Computed values

We ran r²SCAN on Zr6CrSb2 (P-62m) and found that its elastic stiffness C11 is 190 GPa, its elastic stiffness C12 is 87.6 GPa, its elastic stiffness C13 is 70.6 GPa, its elastic stiffness C33 is 135 GPa and its elastic stiffness C44 is 74.3 GPa.

When monoclinic RhAsP (#14) is calculated with r²SCAN, the elastic stiffness C11 is 301 GPa, the elastic stiffness C12 is 74.9 GPa, the elastic stiffness C13 is 85.7 GPa, the elastic stiffness C22 is 384 GPa, the elastic stiffness C23 is 73.4 GPa and the elastic stiffness C33 is 319 GPa.